Calculations on the aqueous oxidation of the Si-Si bond of SiH2-SiH2 in the ring SiH2(SiH2)3 (a cluster model of amorphous silicon) by peracetic acid (3 more waters included explicitly, 1 mol dm⁻³ etchant, oxidation proceeds stepwise) with r²SCAN-D4/SMD//B3LYP-D4 (remark: this method missed its lab check) yield a Gibbs energy barrier at 25 °C (largest rise from the reactants or any minimum reached first) of 65.1 kJ/mol and a log10 of the Eyring rate per bond in s⁻¹ (25 °C, 1 mol/L of etchant) of 1.4.